Computed values

According to DFT (PBE), Ta2NbVO10 (Pm) has a calculated band gap of 1.39 eV.

At the DFT (PBEsol) level, tetragonal Ti₂ZrCN₂ (I4/mmm) shows a calculated band gap of 0.00 eV.